Calculated properties

r2SCAN+rVV10//rev-vdW-DF2 run on reaction CH3C(CH)C(CH2)CH3* + O* → CH3C(C)C(CH2)CH3* + OH* on the Ru(10-15) surface (remark: not checked against measurements) finished: reaction energy for separately adsorbed reactants and products = -0.44 eV
r2SCAN+rVV10 run on clean molybdenum (110) surface, reaction Mo(cht)(CO)3 → Mo(cht)(CO)2* + CO* (Mo(cht)(CO)3 = tricarbonyl(cycloheptatriene)molybdenum) at a full inhibitor layer of pyridine (bound by pyridine → C5H4N* + ½ H2; 4.6 per nm²), less one molecule per cell,, lateral cell area: 1.54 nm² (remark: not checked against measurements; a spectator ligand has slipped on or left its metal; the inhibitors move aside, over an unknown barrier) finished: reaction energy from the separated reactants to the adsorbed products = -1.86 eV